{"compound": "spinel Cr2CuSe4", "system": "neutral missing Cu atom, 28-atom cell", "method": "LDA", "density of states within about 0.4 eV of the Fermi energy [states/eV per atom]": 0.408, "spin polarization P close to the Fermi level [%]": 60.47, "total magnetization of the cell [Bohr magnetons]": 19.52, "largest single-site spin moment (m_max) [Bohr magnetons]": 2.442}
{"compound": "SnHf2O6", "space_group": "C222", "method": "rSCAN", "calculated band-gap energy [eV]": 4.22}